{"formula": "Sn₃TlTe₄", "sg": "No. 65", "xc": "r²SCAN", "intermediate principal plasma energy normalized to the largest": 0.99, "flat-surface absorptance averaged over the solar spectrum [%]": 40, "T_vis (daylight, 200 nm thick film) [%]": 0.00, "Q_LSP (−ε′/ε″) at 555 nm": 0.27, "reflectivity R(λ = 555 nm) [%]": 65, "reflectance difference between polarizations at 555 nm [points]": 4}
{"formula": "Y3AlN2", "sg": "P63/mmc", "xc": "r²SCAN", "intermediate principal plasma energy normalized to the largest": 1, "flat-surface absorptance averaged over the solar spectrum [%]": 52, "T_vis (daylight, 200 nm thick film) [%]": 0.00, "Q_LSP (−ε′/ε″) at 555 nm": 0.00, "reflectivity R(λ = 555 nm) [%]": 37, "reflectance difference between polarizations at 555 nm [points]": 9}
{"formula": "Hf5NbC6", "sg": "C2/m", "xc": "r²SCAN", "intermediate principal plasma energy normalized to the largest": 0.99, "flat-surface absorptance averaged over the solar spectrum [%]": 54, "T_vis (daylight, 200 nm thick film) [%]": 0.00, "Q_LSP (−ε′/ε″) at 555 nm": 0.00, "reflectivity R(λ = 555 nm) [%]": 41, "reflectance difference between polarizations at 555 nm [points]": 0}
{"formula": "Ti2TaC3", "sg": "Pnma", "xc": "r²SCAN", "intermediate principal plasma energy normalized to the largest": 0.95, "flat-surface absorptance averaged over the solar spectrum [%]": 50, "T_vis (daylight, 10 nm thick film) [%]": 35, "Q_LSP (−ε′/ε″) at 633 nm": 0.00, "reflectivity R(λ = 633 nm) [%]": 35, "reflectance difference between polarizations at 633 nm [points]": 0}
{"formula": "Ni₃Co₇", "sg": "No. 38", "xc": "r²SCAN", "intermediate principal plasma energy normalized to the largest": 0.99, "flat-surface absorptance averaged over the solar spectrum [%]": 29, "T_vis (daylight, 10 nm thick film) [%]": 21.7, "Q_LSP (−ε′/ε″) at 555 nm": 0.35, "reflectivity R(λ = 555 nm) [%]": 60, "reflectance difference between polarizations at 555 nm [points]": 0}
{"formula": "Ti6Ga2C", "sg": "P-3m1", "xc": "r²SCAN", "intermediate principal plasma energy normalized to the largest": 0.70, "flat-surface absorptance averaged over the solar spectrum [%]": 46, "T_vis (daylight, 10 nm thick film) [%]": 28, "Q_LSP (−ε′/ε″) at 633 nm": 0.00, "reflectivity R(λ = 633 nm) [%]": 52, "reflectance difference between polarizations at 633 nm [points]": 7}
{"formula": "MoMgSc", "sg": "No. 129", "xc": "r²SCAN", "intermediate principal plasma energy normalized to the largest": 1, "flat-surface absorptance averaged over the solar spectrum [%]": 37, "T_vis (daylight, 10 nm thick film) [%]": 20, "Q_LSP (−ε′/ε″) at 633 nm": 0.22, "reflectivity R(λ = 633 nm) [%]": 60, "reflectance difference between polarizations at 633 nm [points]": 2}
{"formula": "Ni₂TaTe₂", "sg": "No. 62", "xc": "r²SCAN", "intermediate principal plasma energy normalized to the largest": 0.87, "flat-surface absorptance averaged over the solar spectrum [%]": 53, "T_vis (daylight, 10 nm thick film) [%]": 29, "Q_LSP (−ε′/ε″) at 633 nm": 0.00, "reflectivity R(λ = 633 nm) [%]": 49, "reflectance difference between polarizations at 633 nm [points]": 19}
{"formula": "Au₂YSi₂", "sg": "No. 139", "xc": "r²SCAN", "intermediate principal plasma energy normalized to the largest": 1, "flat-surface absorptance averaged over the solar spectrum [%]": 45, "T_vis (daylight, 10 nm thick film) [%]": 24, "Q_LSP (−ε′/ε″) at 633 nm": 0.00, "reflectivity R(λ = 633 nm) [%]": 47, "reflectance difference between polarizations at 633 nm [points]": 5}
{"formula": "InNi₅As", "sg": "No. 123", "xc": "r²SCAN", "intermediate principal plasma energy normalized to the largest": 0.85, "flat-surface absorptance averaged over the solar spectrum [%]": 36, "T_vis (daylight, 10 nm thick film) [%]": 27, "Q_LSP (−ε′/ε″) at 633 nm": 0.46, "reflectivity R(λ = 633 nm) [%]": 64, "reflectance difference between polarizations at 633 nm [points]": 0}
{"formula": "pilsenite (Bi₄Te₃)", "sg": "No. 166", "xc": "r2SCAN+D4", "remark": "only rough, in a semimetal", "intermediate principal plasma energy normalized to the largest": 1}
{"formula": "τ-MnAl", "sg": "P4/mmm", "xc": "r²SCAN", "intermediate principal plasma energy normalized to the largest": 0.61, "flat-surface absorptance averaged over the solar spectrum [%]": 44, "T_vis (daylight, 10 nm thick film) [%]": 28, "Q_LSP (−ε′/ε″) at 300 nm": 0.15, "reflectivity R(λ = 300 nm) [%]": 42, "reflectance difference between polarizations at 300 nm [points]": 21}
{"formula": "ZnHf₂", "sg": "No. 139", "xc": "r²SCAN", "intermediate principal plasma energy normalized to the largest": 1, "flat-surface absorptance averaged over the solar spectrum [%]": 47, "T_vis (daylight, 10 nm thick film) [%]": 20, "Q_LSP (−ε′/ε″) at 350 nm": 0.21, "reflectivity R(λ = 350 nm) [%]": 51, "reflectance difference between polarizations at 350 nm [points]": 3}
{"formula": "Fe₅TmB₂", "sg": "No. 71", "xc": "r²SCAN", "intermediate principal plasma energy normalized to the largest": 0.98, "flat-surface absorptance averaged over the solar spectrum [%]": 41, "T_vis (daylight, 200 nm thick film) [%]": 0.00, "Q_LSP (−ε′/ε″) at 555 nm": 0.05, "reflectivity R(λ = 555 nm) [%]": 56, "reflectance difference between polarizations at 555 nm [points]": 3}
{"formula": "Ti₄SiN₂", "sg": "No. 63", "xc": "r²SCAN", "intermediate principal plasma energy normalized to the largest": 0.75, "flat-surface absorptance averaged over the solar spectrum [%]": 43, "T_vis (daylight, 10 nm thick film) [%]": 28, "Q_LSP (−ε′/ε″) at 633 nm": 0.09, "reflectivity R(λ = 633 nm) [%]": 55, "reflectance difference between polarizations at 633 nm [points]": 3}
{"formula": "rock-salt ScBi", "sg": "Fm-3m", "xc": "r²SCAN", "intermediate principal plasma energy normalized to the largest": 1, "flat-surface absorptance averaged over the solar spectrum [%]": 53, "T_vis (daylight, 10 nm thick film) [%]": 25, "Q_LSP (−ε′/ε″) at 532 nm": 0.00, "reflectivity R(λ = 532 nm) [%]": 47, "reflectance difference between polarizations at 532 nm [points]": 0}